r2SCAN with semicore states predicts that an O atom (bonded to 3 In at 2.03 to 2.14 Å) in amorphous InGaO_x (In/Ga = 1/1) (defect-free, quenched sample 3) (remark: such values missed their lab check; a learned potential made the glass) has a quadrupole coupling C_Q of ¹⁷O of 4.31 MHz. r2SCAN gives an O atom (bonded to 1 In and 2 Ga; 3.11 Å from the defect) at an O vacancy holding one H (charge +1; as H on metal; the missing O was bonded to 3 In; nearest metals In at 1.9 Å, In at 2.2 Å, In at 2.3 Å, Ga at 2.9 Å and Ga at 3.5 Å) in a-InGaZnO₄ obtained at a quenching rate of 3 K ps⁻¹ (remark: such values missed their lab check; a learned potential made the glass) a quadrupole coupling C_Q of ¹⁷O of 5.11 MHz and a field-gradient asymmetry η of 0.48. HSE06 on r2SCAN geometries predicts that an O atom (bonded to 4 In at 2.12 to 2.21 Å) in a-InGaZnO (In:Ga:Zn = 5:1:6) (defect-free, quenched sample 2) (remark: such values missed their lab check; a learned potential made the glass) has a quadrupole coupling C_Q of ¹⁷O of 1.99 MHz. LAK on r2SCAN geometries gives an O atom (bonded to 2 In and 1 Ga at 1.89 to 2.11 Å) in amorphous InGaO_x (In/Ga = 3/1) (defect-free, quenched sample 4) (remark: such values missed their lab check; a learned potential made the glass) a quadrupole coupling C_Q of ¹⁷O of 4.47 MHz. LAK on r2SCAN geometries gives an O atom (bonded to 3 In and 1 Zn; 3.47 Å from the defect) at interstitial H (charge -1; as a hydroxyl; nearest metals In at 2.6 Å, In at 2.8 Å, Zn at 2.8 Å, In at 2.9 Å and Zn at 3.0 Å) in a-InGaZnO (In:Ga:Zn = 4:2:3) (remark: such values missed their lab check; a learned potential made the glass; it may ionize in a larger cell; metals trap two of the electrons, and in HSE06 such forms are almost never as stable as charge +1) a quadrupole coupling C_Q of ¹⁷O of 2.59 MHz. r2SCAN gives an O atom (bonded to 2 In and 2 Zn at 1.95 to 2.21 Å) in a-InGaZnO (In:Ga:Zn = 2:1:1) (defect-free, quenched sample 5) (remark: such values missed their lab check; a learned potential made the glass) a quadrupole coupling C_Q of ¹⁷O of 0.94 MHz and a field-gradient asymmetry η of 0.47. HSE06 on r2SCAN geometries gives an O atom (of a hydroxyl; neighbours In at 2.25 Å (which has 5 O), In at 2.31 Å (5 O), In at 2.50 Å (5 O); H at 0.973 Å; 0.97 Å from the defect) at interstitial H (charge -1; as a hydroxyl; nearest metals In at 2.6 Å, Zn at 2.6 Å, In at 2.6 Å, Zn at 2.7 Å and In at 2.9 Å) in amorphous InZnO_x (In/Zn = 1/1) (remark: such values missed their lab check; a learned potential made the glass; it may ionize in a larger cell; metals trap two of the electrons, and in HSE06 such forms are almost never as stable as charge +1) a quadrupole coupling C_Q of ¹⁷O of -6.25 MHz and a field-gradient asymmetry η of 0.54. LAK on r2SCAN geometries predicts that an O atom (bonded to 2 In and 1 Zn; 2.64 Å from the defect) at an O vacancy (charge +2; the missing O was bonded to 2 In and 1 Ga; nearest metals In at 2.2 Å, Ga at 2.5 Å, In at 2.5 Å, Zn at 3.4 Å and In at 3.9 Å) in a-InGaZnO (In:Ga:Zn = 1:1:2) (remark: such values missed their lab check; a learned potential made the glass; includes a lasting rearrangement of the glass) has a quadrupole coupling C_Q of ¹⁷O of 4.59 MHz. HSE06 on r2SCAN geometries predicts that an O atom (bonded to 1 In and 3 Zn at 1.88 to 2.13 Å) in a-InGaZnO (In:Ga:Zn = 1:1:4) (defect-free, quenched sample 4) (remark: such values missed their lab check; a learned potential made the glass) has a quadrupole coupling C_Q of ¹⁷O of -1.97 MHz. HSE06 on r2SCAN geometries gives an O atom (bonded to 1 In, 1 Ga and 1 Zn; 3.60 Å from the defect) at an O vacancy holding two H (charge 0; as two H on metals; the missing O was bonded to 1 In, 2 Ga and 1 Zn; nearest metals Zn at 1.9 Å, Ga at 2.0 Å, In at 2.2 Å, Ga at 3.0 Å and Ga at 3.2 Å) in amorphous In-Ga-Zn oxide (In:Ga:Zn = 1:2:1) (remark: such values missed their lab check; a learned potential made the glass; includes a lasting rearrangement of the glass) a quadrupole coupling C_Q of ¹⁷O of 5.96 MHz. r2SCAN predicts that an O atom (bonded to 2 In and 2 Zn; 3.39 Å from the defect) at an O vacancy holding one H (charge -1; as H on metal; the missing O was bonded to 1 In and 3 Zn; nearest metals Zn at 1.5 Å, Zn at 2.0 Å, Zn at 2.1 Å, In at 2.1 Å and In at 3.5 Å) in amorphous InZnO_x (In/Zn = 1/3) (remark: such values missed their lab check; a learned potential made the glass; it may ionize in a larger cell; metals trap two of the electrons, and in HSE06 such forms are almost never as stable as charge +1) has a quadrupole coupling C_Q of ¹⁷O of -2.22 MHz and a field-gradient asymmetry η of 0.82. r2SCAN with semicore states gives an O atom (bonded to 1 In and 3 Zn at 2.01 to 2.12 Å) in a-InGaZnO (In:Ga:Zn = 1:3:2) (defect-free, quenched sample 4) (remark: such values missed their lab check; a learned potential made the glass) a quadrupole coupling C_Q of ¹⁷O of -3.14 MHz. HSE06 on r2SCAN geometries gives an O atom (bonded to 3 In and 1 Zn; 3.14 Å from the defect) at interstitial H (charge -1; as a hydroxyl; nearest metals Zn at 2.4 Å, Ga at 2.5 Å, In at 2.5 Å, In at 3.0 Å and Ga at 3.2 Å) in a-InGaZnO (In:Ga:Zn = 2:2:1) (remark: such values missed their lab check; a learned potential made the glass; it may ionize in a larger cell; metals trap two of the electrons, and in HSE06 such forms are almost never as stable as charge +1) a quadrupole coupling C_Q of ¹⁷O of 1.31 MHz. HSE06 on r2SCAN geometries predicts that an O atom (bonded to 2 Ga; 2.85 Å from the defect) at interstitial H (charge -1; as H on metal; nearest metals Ga at 1.5 Å, Ga at 2.0 Å, Ga at 3.2 Å, Zn at 3.3 Å and Ga at 3.6 Å) in amorphous GaZnO_x (Ga/Zn = 5/1) (remark: such values missed their lab check; a learned potential made the glass; usually not the lowest form at this charge; includes a lasting rearrangement of the glass) has a quadrupole coupling C_Q of ¹⁷O of -5.30 MHz. r2SCAN gives an O atom (of a hydroxyl; neighbours In at 2.14 Å (which has 6 O), In at 2.17 Å (6 O); H at 0.968 Å; 0.97 Å from the defect) at interstitial H (charge -1; as a hydroxyl; nearest metals In at 2.7 Å, In at 2.8 Å, In at 2.9 Å, Ga at 2.9 Å and Zn at 3.1 Å) in a-InGaZnO (In:Ga:Zn = 3:1:1) (remark: such values missed their lab check; a learned potential made the glass; it may ionize in a larger cell; metals trap two of the electrons, and in HSE06 such forms are almost never as stable as charge +1; includes a lasting rearrangement of the glass) a quadrupole coupling C_Q of ¹⁷O of -6.93 MHz and a field-gradient asymmetry η of 0.79. LAK on r2SCAN geometries predicts that an O atom (bonded to 2 Ga and 1 Zn; 2.85 Å from the defect) (the lower in coupling of 2 such) at an O vacancy holding two H (charge 0; as two H on metals; the missing O was bonded to 3 Ga; nearest metals Ga at 1.6 Å, Ga at 2.2 Å, Ga at 3.1 Å, Zn at 3.2 Å and Ga at 3.3 Å) in amorphous GaZnO_x (Ga/Zn = 2/1) (remark: such values missed their lab check; a learned potential made the glass) has a quadrupole coupling C_Q of ¹⁷O of 3.01 MHz.